Computed values

| formula | space group | system | theory | remark | result |
|---|---|---|---|---|---|
| ferroelectric NaNO$_{2}$ | - | - | r²SCAN | signs depend on the cell's orientation | piezoelectric strain coefficient (d15) 21.9 pC/N; piezoelectric strain coefficient (d24) -8.8 pC/N; piezoelectric strain coefficient (d31) 1.6 pC/N; piezoelectric strain coefficient (d32) 1.1 pC/N; piezoelectric strain coefficient (d33) -0.8 pC/N |
| indium tungsten oxide (In$_{2}$WO$_{6}$) | P4$_{2}$/mnm | T = 300 K | r²SCAN | - | frequency below which heat is carried (50%) 64 cm-1; frequency below which heat is carried (90%) 159 cm-1 |
| Zn$_{2}$TeSe | P3m1 | - | r2SCAN+SOC | The undoped crystal's own electrons and holes change the coefficient by 10 μV/K or more up to 10¹⁸ per cm³ at 900 K, and the second set's often at heavier doping and lower temperature too. Those values hang on the gap, and on giving electrons and holes the same relaxation time. r2SCAN usually makes a gap too narrow. HSE06 gives these bands a gap of 1.21 eV | undoped Seebeck coefficient (600 K) -315 μV/K; undoped Seebeck coefficient (900 K) -236 μV/K |
| MgZnS2 | Cm | - | r²SCAN | signs depend on the cell's orientation | electrons' part of the Pockels coefficient (r11) -0.96 pm/V; electrons' part of the Pockels coefficient (r23) 0.77 pm/V; electrons' part of the Pockels coefficient (r42) 0.79 pm/V; electrons' part of the Pockels coefficient (r21) 0.43 pm/V; electrons' part of the Pockels coefficient (r31) 0.54 pm/V; electrons' part of the Pockels coefficient (r53) 0.53 pm/V |